DFT results

compound	space group	system	method	remark	length of the most stretched Co–Co bond at 12% tensile strain [angstrom]	length of the most stretched Co–Co bond at 15% tensile strain [angstrom]	length of the most stretched Co–Co bond at 18% tensile strain [angstrom]	length of the most stretched Co–Co bond at 21% tensile strain [angstrom]	length of the most stretched Co–Co bond at 24% tensile strain [angstrom]	length of the most stretched Co–Co bond at 27% tensile strain [angstrom]
Co	P63/mmc	in uniaxial strain normal to (11-20), lateral lattice held	PBEsol	past the first instability in PBEsol	2.752	2.826	2.900	2.973	3.047	3.121